Calculated properties

compound	space group	case	theory	remark	result
YAlB2O6	C2/c, no. 15	-	DFT-HSE06	-	computed E_g^dir 7.83 eV
Li2V7Si4S16	Pm, no. 6	-	r²SCAN+rVV10	-	rigidity modulus 40 GPa; E 100 GPa
uranyl sulfate	P-1, no. 2	(1 0 0) surface	r²SCAN+rVV10	-	surface formation energy 0.1 J/m2
titanium tin oxide (TiSn7O16)	C2, no. 5	-	G0W0 with the Bethe-Salpeter equation (from r²SCAN)	-	computed optical bandgap at the G0W0/BSE level 3.75 eV; computed binding energy of the exciton associated with the optical gap 0.31 eV
BaSrTh2Sc4Pt2Ge2N2	Pmma	-	DFT-r2SCAN	-	bulk elastic modulus 70 GPa
Bi6MgO4(PO4)4	P-1, no. 2	-	DFT-HSE06	-	magnetic moment 0.0 μB/atom
Sc3Mg6ReAu8Sn9	Imm2, no. 44	(1 0 0) surface	RPBE	-	H adsorption energy (RPBE) -0.11 eV; S adsorption energy (RPBE) -0.89 eV; RPBE adsorption energy of H relative to that of S 0.77 eV
lead zinc palladium fluoride (PbZn6Pd7F42)	R-3, no. 148	-	r²SCAN0	the magnetic order is undecided	largest atom-resolved magnetic moment 1.48 μB; spontaneous magnetization 0.03 T